| crystal | functional | remark | result |
|---|---|---|---|
| Pd3B(010) [Pnma] on an AgYTe2(100) [P-42_1m] substrate | r2SCAN+rVV10 | this method failed a lab check: work of separation | work of separation 1.53 J/m² |
| GaN(11-20) [P6_3mc] on a HfO2(110) [Fm-3m] substrate, coincidence cell 3 | r2SCAN+rVV10 | - | work of separation 1.56 J/m²; minimum distance across the interface d_min 1.83 Å; dipole-induced potential shift at the interface 1.48 eV |
| Zr(0001) [P6_3/mmc] on a Nb5Ge3(101) [I4/mcm] substrate, coincidence cell 3 | r2SCAN+rVV10 | - | work of separation 3.66 J/m²; minimum distance across the interface d_min 2.60 Å; contact potential Vc 0.223 eV |
| CaS(100) [Fm-3m] on a Na2PtO2(001) [Immm] substrate | r2SCAN+rVV10 | - | work of separation 0.567 J/m²; minimum distance across the interface d_min 2.42 Å; dipole-induced potential shift at the interface 1.11 eV |
| Os(10-10) [P6_3/mmc] on a Si(100) [Fd-3m] substrate | r2SCAN+rVV10 | this method failed a lab check: work of separation | work of separation 4.46 J/m² |
| BaO(100) [Fm-3m] on a CaF2(111) [Fm-3m] substrate | r2SCAN+rVV10 | - | work of separation 0.334 J/m²; minimum distance across the interface d_min 2.31 Å; dipole-induced potential shift at the interface -0.856 eV |
| I4/mmm Mn2Au(110) on Pm-3m HoRh(111) | r2SCAN+rVV10 | - | work of separation 2.93 J/m²; minimum distance across the interface d_min 2.57 Å; contact potential Vc 0.673 eV |
| MgO(100) [Fm-3m] on a LaCuOSe(100) [P4/nmm] substrate | r2SCAN+rVV10 | - | work of separation 0.776 J/m²; minimum distance across the interface d_min 2.21 Å; dipole-induced potential shift at the interface -0.220 eV |
| 2L-Bi2Se3 | r2SCAN+rVV10 | this method failed a lab check: work of separation | work of separation 0.290 J/m² |
| P4/mmm TiAl(110) on P42/mnm ZnSb2O6(100) | r2SCAN+rVV10 | this method failed a lab check: work of separation | work of separation 3.90 J/m² |
| LiCl(100) [Fm-3m] on a ZnAs2(100) [P2_1/c] substrate | r2SCAN+rVV10 | - | work of separation 0.237 J/m²; minimum distance across the interface d_min 2.66 Å; dipole-induced potential shift at the interface -0.627 eV |
| YCu5(10-10) [P6/mmm] on an AlN(11-20) [P6_3mc] substrate | r2SCAN+rVV10 | this method failed a lab check: work of separation | work of separation 2.00 J/m² |
| Pm-3m HoTl(111) on R-3c InF3(0001) | r2SCAN+rVV10 | this method failed a lab check: work of separation | work of separation 3.17 J/m² |
| Rb2Te(111) [Fm-3m] on a SrO2(001) [I4/mmm] substrate | r2SCAN+rVV10 | - | work of separation 0.253 J/m²; minimum distance across the interface d_min 2.74 Å; dipole-induced potential shift at the interface -0.739 eV |
| Ni(001) on ZrN(001) (rock salt structure) | r2SCAN+rVV10 | - | work of separation 3.28 J/m²; adhesion energy Wad (capped at twice the metal's surface energy) 3.28 J/m²; contact angle 82.7 deg; interface distance d_int 2.17 Å |
| SrO2(001) [I4/mmm] on a BaS(100) [Fm-3m] substrate | r2SCAN+rVV10 | - | work of separation 0.452 J/m²; minimum distance across the interface d_min 2.71 Å; dipole-induced potential shift at the interface 0.0165 eV |